Calculations on an O vacancy near the interface of amorphous Al2O3 on ZnO(11-20) (3.9 Å into the ZnO from interface 2, at a site bonded to 4 Zn) with HSE06 hybrid DFT (remark: one site in one model; this method missed its lab check) yield an E(+2/0) − E_V, with E_V of ZnO of 1.68 eV, a distance below the ZnO CBM of the Fermi level at which charge states +2 and 0 have equal formation energy of 0.84 eV, a thermodynamic charge-state transition energy (+2/0) measured from the valence band top of amorphous Al₂O₃ of 2.26 eV and an E_c − E(+2/0), amorphous Al₂O₃ of 3.18 eV.